First-principles data

r²SCAN+rVV10 gives Zr(NMe2)4 adsorbed on fluorinated anatase TiO2(101), with 5.2 terminal F and 5.2 bridging F per nm² (coverage 0.86 per nm², reacted: ZrC8H24N4F (with F from the surface, on F and Ti)) (remark: not checked against measurements; other products may be lower) a reactive adsorption energy from the gas (negative if exothermic) of -2.22 eV.

hybrid DFT (HSE06) predicts that S on O's site next to interstitial Cu in monoclinic HfO2 (space group P21/c) (in its lowest form at each charge) (remark: the supercell may bias an open shell's anisotropy; not checked against measurements) has a slope of the formation energy with tensile biaxial strain in the (001) plane (charge +2, Fermi level at the valence band top) of -337 meV/% and a slope of the formation energy with tensile strain under uniaxial stress along [100] (charge +2, Fermi level at the valence band top) of -46 meV/%.

PBEsol on rescaled r²SCAN geometries predicts that one additional O atom incorporated in an amorphous Ti$_{42}$C$_{17}$N$_{41}$ matrix (most favorable site in a single supercell, 1.98, 2.10, 2.13 and 2.14 Å from nearby Ti atoms, zero-point energy not included) (remark: not checked against measurements; a most stable site has a host atom moved to another place, and a lower one may have been missed; a learned potential made the glass) has a solution energy at the most stable site (per atom, from triplet O2 gas) of -4.42 eV.

rev-vdW-DF2 gives SiHI$_{2}$ adsorbed on the Cl-precovered Si-terminated C54-TiSi$_{2}$(111) surface (10.3 Cl/nm²) (lateral cell area: 1.36 nm²) (remark: the surface itself rearranges; the layer has a lower arrangement that the search missed; may include a further rebuilding of the surface) a shortest bond from adsorbate Si to surface Si of 2.44 Å, a longest I-Si bond length within the adsorbate of 2.48 Å and a Si-H bond length within the adsorbate of 1.49 Å.